Simulation summary

Ti-Ni-Ag compound Ti₄NiAg (Cmmm), in the unit cell of Ti₄PdAg by EAM (force field) (remark: doubtful: it relaxed to a cell whose proportions differ from the given one's by over 8%) -> lowest q = 0 optical phonon frequency ν_opt (minus sign if imaginary) 119.3 cm-1
titanium copper germanide (Ti₂CuGe) (P4/mmm), +1% biaxial strain parallel to (001), zero out-of-plane strain by HSEsol (remark: doubtful: differences from other cells or methods may come from unequal k-meshes, smearings or other settings) -> lowest q = 0 optical phonon frequency ν_opt (minus sign if imaginary) 122.2 cm-1
calcium cadmium germanide (CaCdGe) (P4/nmm), in the unit cell of CaMgGe by HSE06 -> lowest q = 0 optical phonon frequency ν_opt (minus sign if imaginary) 81.08 cm-1
V3Te2 (I4/mmm) by LDA -> lowest q = 0 optical phonon frequency ν_opt (minus sign if imaginary) 43.55 cm-1
Mn-Pb compound Mn₃Pb (P6₃/mmc) by HISS (remark: doubtful) -> lowest q = 0 optical phonon frequency ν_opt (minus sign if imaginary) 62.73 cm-1
tin lead oxide (Sn₃Pb₅O₁₂) (P1), (001) plane strained biaxially by -0.5% by PBEsol -> lowest q = 0 optical phonon frequency ν_opt (minus sign if imaginary) 43.62 cm-1
Ba-Ca-Ag-Sn compound BaCaAg₂Sn₂ (Imm2) by r²SCAN -> lowest q = 0 optical phonon frequency ν_opt (minus sign if imaginary) 49.18 cm-1
zirconium copper germanide (ZrCu₂Ge₂) (I4/mmm) by LDA -> lowest q = 0 optical phonon frequency ν_opt (minus sign if imaginary) 84.19 cm-1
2H-tantalum ditelluride (P6₃/mmc) by vdW-DF2 -> lowest q = 0 optical phonon frequency ν_opt (minus sign if imaginary) 13.00 cm-1
Ta-Ni-Cu compound TaNi₂Cu (Pmmm), in the unit cell of TaPt₂Cu by HSE06 -> lowest q = 0 optical phonon frequency ν_opt (minus sign if imaginary) 61.46 cm-1
In4P3Sb (Amm2), +1.5% biaxial strain in the (100) plane by SOGGA -> lowest q = 0 optical phonon frequency ν_opt (minus sign if imaginary) 35.27 cm-1
Sr₂HgO₂Cl₂ (C2/m) by r²SCAN -> lowest q = 0 optical phonon frequency ν_opt (minus sign if imaginary) 36.30 cm-1, direction-averaged optical dielectric constant 3.322, static refractive index n(0) averaged over directions 1.823
Mn2B2Si (Cmmm), -0.8% biaxial strain in the (001) plane by r²SCAN -> lowest q = 0 optical phonon frequency ν_opt (minus sign if imaginary) 189.2 cm-1
magnesium cadmium mercury telluride (MgCdHgTe₃) (P-4m2) by PET-OMAD-S (machine-learned potential) -> lowest q = 0 optical phonon frequency ν_opt (minus sign if imaginary) 14.61 cm-1, mean phonon thermal conductivity κ_ph at a temperature of 300 K 1.025 W m-1 K-1, κ_L (⊥ c, 300 K) 1.147 W m-1 K-1, phonon thermal conductivity along the c-axis at room temperature 0.780 W m-1 K-1, orientation-averaged phonon thermal conductivity at room temperature for isotopically pure material 1.032 W m-1 K-1
Ta-Nb-Cu-Al compound TaNbCu₃Al₃ (P4mm), (001) plane strained biaxially by -3% by PET-OMAD-S (machine-learned potential) -> lowest q = 0 optical phonon frequency ν_opt (minus sign if imaginary) 91.37 cm-1
Cu₃AsS₄ (Pmn2₁), (100) plane strained biaxially by +1% by MACE-MPA-0 (machine-learned potential) -> lowest q = 0 optical phonon frequency ν_opt (minus sign if imaginary) 59.12 cm-1